Relaxed structures from a DFT study of the gas-phase silylation ScBr3 + SiHCl3 → Sc(SiCl3)Br2 + HBr

They can include metastable forms and fragments. Learned potentials proposed many of the starting structures.

The reactants' complex (3 Br, 3 Cl, 1 H, 1 Sc and 1 Si atoms, singlet), relaxed in ωB97X-D3(BJ):
9
pbc="F F F"
Sc -0.774 -1.491 0.942
Br -2.948 -1.662 1.989
Br 1.146 -2.064 2.301
Br -0.635 -1.964 -1.446
Cl -0.664 1.091 0.711
Si 0.634 1.394 -0.917
H -0.095 1.047 -2.133
Cl 1.064 3.361 -0.851
Cl 2.272 0.287 -0.595
